First-principles data

Compound	System	Method	Remark	²H quadrupole coupling constant C_Q [MHz]	Quadrupolar asymmetry parameter ηQ
amorphous In-Ga oxide (In:Ga = 1:5)	H atom (neighbours Ga at 1.56 Å (which has 3 O); nearest O at 2.35 and 2.43 Å) at an O vacancy holding one H (charge -1; as H on metal; the missing O was bonded to 1 In and 2 Ga; nearest metals Ga at 1.7 Å, In at 1.8 Å, Ga at 2.2 Å, Ga at 3.2 Å and Ga at 3.3 Å)	HSE06 on r²SCAN geometries	such values missed their lab check, which had only other elements; a learned potential made the glass; metals trap two of the electrons, and in HSE06 such forms are almost never as stable as charge +1	0.072	0.12